Calculated properties

r²SCAN ΔSCF on r²SCAN+rVV10 geometries predicts that a surface O atom (bonded to Si, and to Hf of the adsorbate; 0.3 Å below the adsorbate-free surface's top heavy atom) beside the adsorbed product of the step O-Hf(NEt2)3* → O-HfH(NEt2)2* + EtN=CHMe (earlier: Hf(NEt2)4 binds at O-H and loses NEt2 as HNEt2) on α-cristobalite SiO2(101) with 4.9 single silanols per nm² (coverage 0.61 per nm²) (remark: its lab check passed, but had no case like this; the product may have lower forms) has an O 1s core-level binding energy (CLBE, from the surface's pre-adsorption vacuum level, aligned to one measured peak) of 536.49 eV, an oxygen 1s core-electron binding energy shift (ΔCEBE) from the same level in the substrate of -1.49 eV, an O 1s CLS in the initial-state approximation, relative to the substrate peak of -0.81 eV and a relaxation contribution to the O 1s chemical shift with respect to the substrate peak of -0.68 eV.
HSE06 ΔSCF on r²SCAN+rVV10 geometries predicts that a surface O atom (bonded to 2 Al; 2.2 Å below the adsorbate-free surface's top heavy atom) beside reacted CF2 (turned into CH2F2O (with H2O from the slab, with no bond to the surface)) on a-Al$_2$O$_3$ (7.2 OH/nm²) (adsorbed at an areal density of 0.90/nm²) (remark: its lab check passed, but had no case like this; one small patch, and a learned potential made the glass; the surface is metastable, as it has a lower form; other products may be lower) has an O 1s core-level binding energy (CLBE, from the surface's pre-adsorption vacuum level, aligned to one measured peak) of 535.52 eV and an oxygen 1s core-electron binding energy shift (ΔCEBE) from the same level in the substrate of -0.47 eV.
r²SCAN ΔSCF on r²SCAN+rVV10 geometries gives a surface O atom (bonded to 2 H and Zn; donating an H bond to Cl, donating an H bond to O; 0.2 Å below the adsorbate-free surface's top heavy atom) beside reacted HCl (split into Cl (on In) and H (on O)) on a-InGaZnO$_4$ (6.9 OH/nm²) (adsorbed at an areal density of 0.86/nm²) (remark: its lab check passed, but had no case like this; one small patch, and a learned potential made the glass; the surface is metastable, as it has a lower form; other products may be lower) an O 1s core-level binding energy (CLBE, from the surface's pre-adsorption vacuum level, aligned to one measured peak) of 537.42 eV, an oxygen 1s core-electron binding energy shift (ΔCEBE) from the same level in the substrate of 2.87 eV, an O 1s CLS in the initial-state approximation, relative to the substrate peak of 0.91 eV and a relaxation contribution to the O 1s chemical shift with respect to the substrate peak of 1.96 eV.
HSE06 ΔSCF on r²SCAN+rVV10 geometries predicts that a surface O atom (bonded to Zr, and to Zr of the adsorbate; accepting an H bond from O; 0.4 Å above the adsorbate-free surface's top heavy atom) beside the adsorbed product of the step O-Zr(NMe2)3* + H2O → O-Zr(NMe2)2(OH)* + HNMe2 (earlier: Zr(NMe2)4 binds at O-H and loses NMe2 as HNMe2) on hydroxylated m-ZrO$_2$(-111) at a bridging OH coverage of 4.5 nm⁻² (adsorbed at an areal density of 0.75/nm²) (remark: its lab check passed, but had no case like this; the product may have lower forms) has an O 1s core-level binding energy (CLBE, from the surface's pre-adsorption vacuum level, aligned to one measured peak) of 534.54 eV and an oxygen 1s core-electron binding energy shift (ΔCEBE) from the same level in the substrate of -0.09 eV.
PBEsol ΔSCF on r²SCAN+rVV10 geometries predicts that a surface O atom (bonded to H, and to C of the adsorbate; donating an H bond to O; 0.5 Å above the adsorbate-free surface's top heavy atom) beside reacted CO2 (turned into CHO3 (with OH from the slab, on Hf)) on amorphous HfO2 with 6.7 OH per nm² (coverage 0.84 per nm²) (remark: its lab check passed, but had no case like this; one small patch, and a learned potential made the glass; other products may be lower) has an O 1s core-level binding energy (CLBE, from the surface's pre-adsorption vacuum level, aligned to one measured peak) of 537.27 eV and an oxygen 1s core-electron binding energy shift (ΔCEBE) from the same level in the substrate of 2.76 eV.